DFT results

r²SCAN+rVV10 gives the reaction GeCl3* → GeCl2* + Cl* (decomposition of an adsorbed fragment; the group's Cl moves to a surface Ge atom that is two bonds from its site, and its Ge atom bonds to a surface Ge atom that is two bonds from its site) at the two atoms of one dimer (Ge-GeCl3 and Ge-Cl) on otherwise adsorbate-free Si(001)-(2×1) capped by one monolayer of Ge (surface cell area 2.36 nm²) a transition-state interatomic distance of the Cl–Ge bond made in the reaction of 2.24 Å, a transition-state interatomic distance of the Ge–Ge bond made in the reaction of 3.82 Å, a d(Ge–Cl) at the TS (bond cleaved) of 3.66 Å and a lower bound on the imaginary mode frequency at the first-order saddle point of 78 cm⁻¹.